- In2SbBi (No. 122), neutral In-on-Bi antisite defect, 32 atoms per supercell: r2SCAN mean radial displacement of the defect's first coordination shell (positive outward) -0.047 Å, maximum host-atom displacement 0.075 Å
- HfTi5Nb2N8 (I4/mmm), neutral Nb vacancy, 32-atom cell, from the pure elements: PET-MAD-S 1.6 (machine-learned potential) formation enthalpy 1.58 eV
- CaSr2NAs (No. 74), C atom occupying an As lattice site, 1 out of 6: r²SCAN+D3(BJ) computed largest E_g near the Fermi energy 0.486 eV, computed gap between the highest occupied and lowest unoccupied levels 0.486 eV
- MoSi7C8 (No. 156): revTPSS DOS near E_F (about ±0.4 eV) 0.121 states/eV per atom
- Al4CdSb4S (No. 160), (11-20) face, film 6.5 angstroms in thickness: mBEEF electron affinity (EA) 4.79 eV
- Au2ZrMg3 (No. 26): r2SCAN DOS near E_F (about ±0.4 eV) 0.478 states/eV per atom
- Zn2Pt9Hf (No. 123), neutral Hf-on-Zn antisite defect, 24 atoms per supercell: HISS DOS near E_F (about ±0.4 eV) 0.448 states/eV per atom
- Sn2Zn (No. 225), Cu atom occupying a Zn lattice site, 1 out of 8: LDA (remark: doubtful) DOS near E_F (about ±0.4 eV) 0.313 states/eV per atom
- WSi4C5 (R3m): PBEsol (remark: doubtful: the cell's symmetry or starting geometry may have kept it from a lower structure) DOS near E_F (about ±0.4 eV) 0.267 states/eV per atom
- Zn3HgTe4 (No. 31), Bi atom occupying a Hg lattice site, 1 out of 4: r2SCAN (remark: doubtful: the k-mesh, or the interpolation on it, may be too coarse) ⟨d⟩ from the doped site to its 4 NNs 3.090 Å
- InNa5O4 (No. 59): LDA computed largest E_g near the Fermi energy 1.798 eV, computed gap between the highest occupied and lowest unoccupied levels 1.798 eV
- Ni6Pt2FeMn3 (No. 25), Zn atom occupying a Mn lattice site (next to 1 Fe, 8 Ni and 3 Pt), 1 out of 6: PBEsol+DMFT highest long-lived on-site d-electron moment in the paramagnetic (PM) phase 3.546 Bohr magnetons, highest instantaneous on-site magnetic moment of the d electrons 3.711 Bohr magnetons
- Al2B2P3As (No. 156), (11-20) face, film 3.5 angstroms in thickness: PBEsol surface energy 0.44 J/m2
- Hf2CN (R3m), Si substituting for C, 1 in 7: optB86b-vdW DOS near E_F (about ±0.4 eV) 0.322 states/eV per atom
- AuRh2Y4, thin (10-11)-oriented layer, approximately 12 Å thick, indexed in the unit cell of the ordered structure: HSE06 computed energy band gap 0.00 eV
- PdBi2 (No. 225), neutral Pd-on-Bi antisite defect, 24 atoms per supercell: MS-B86bl DOS near E_F (about ±0.4 eV) 0.475 states/eV per atom